formula	space group	theory	electronic DOS in a window of about ±0.2 eV centered on the Fermi energy [states/eV per atom]	avg. Fermi velocity vF [10⁵ m/s]
Pd1 Pt1 Si1	F-43m	vdW-DF3-opt1	0.470	6.319